- atomic H on CoSi2(111), Si termination, precovered by 6.1 H per nm², cell cross-section 1.49 nm^2: RPBE//rev-vdW-DF2 (remark: the same calculation in rev-vdW-DF2 missed its lab check on clean surfaces; the clean surface's cell may differ in width) ΔΔE_ads vs. clean surface (positive = weaker binding) 0.10 eV
- amorphous In-Ga-Zn oxide (In:Ga:Zn = 2:1:3), O atom (neighbours In at 2.08 Å (which has 5 O), In at 2.09 Å (4 O), In at 2.18 Å (6 O); 2.61 Å from the defect) at an O vacancy (charge 0; the missing O was bonded to 3 In and 1 Zn; nearest metals In at 1.7 Å, Zn at 1.9 Å, In at 2.5 Å, In at 2.6 Å and In at 3.2 Å), 1 eV broadening, energy scale calibrated to ZnO's measured peak: LAK with a full core hole on r2SCAN geometries (remark: not checked against measurements; a learned potential made the glass; includes a lasting rearrangement of the glass) X-ray absorption cross-section σ at O K-edge peak 1 of 3 0.78 Mb, oxygen K-edge photoabsorption cross section at peak 2 of 3 0.60 Mb, O K-edge NEXAFS cross section at the 3rd of 3 maxima 0.60 Mb